Computed values

We ran r2SCAN on a Zn atom (bonded to 4 O; 3.12 Å from the defect) at an O vacancy (charge +2; the missing O was bonded to 1 In and 3 Zn; nearest metals In at 2.0 Å, Zn at 2.0 Å, Zn at 2.3 Å, Zn at 3.1 Å and Zn at 3.2 Å) in InGaZnO$_{4}$ in a low-density amorphous state at 4.75 g/cm³ (remark: not checked against measurements; a learned potential made the glass; without the cell's charged background, about 0.2 eV higher per unit of positive charge; with the core hole its sign may differ) and found that its initial-state ΔBE(Zn 1s) vs. the Zn mean in the defect-free film is -0.19 eV and its Zn 1s binding energy shift in the initial-state approximation, relative to the same atom without the defect is -0.17 eV.
We ran r2SCAN+rVV10 on the etch step (*Si)(*SiH)2SiF + HF(g) + NH3(g) → (*Si)(*SiH)SiF2 + *SiH2 + NH3(g) (HF breaking the Si-Si chain bond, with NH3 as the proton's relay) on Si(110), with one H on each top Si atom (1.25 nm² cell) and found that its zero-point energy correction to the barrier relative to the adsorbed reactant is -0.11 eV, its vibrational zero-point correction to the saddle-point energy relative to the infinitely separated reactants is 0.05 eV, its vibrational zero-point term in the energy of co-adsorption of both unreacted molecules is 0.16 eV and its ZPVE term in ΔE$_{r}$ (sep. reactants → sep. products) is 0.04 eV.